Calculated properties

Crystal	Space group	Case	Theory	Result
NbN contact to GaAs (110)	-	-	r²SCAN	interface energy 1.45 J/m²
CsAg<sub>2</sub>AuBr<sub>8</sub>	#2	-	r²SCAN+rVV10	field gradient Vzz (Au) 4.76 ×10²¹ V/m²; field gradient's asymmetry (Au) 0.77; quadrupole coupling size (Au) 62.9 MHz; highest NQR line (Au) 34.4 MHz
LaRhBr	#166	-	r²SCAN+rVV10	daylight through a 10 nm film 30 %
NbRh<sub>6</sub>Ir<sub>2</sub>	#12	193Ir Mössbauer spectrum	r²SCAN	quadrupole splitting (Ir) -0.39 mm/s; field gradient Vzz (Ir) -2.49 ×10²¹ V/m²; field gradient's asymmetry (Ir) 0.28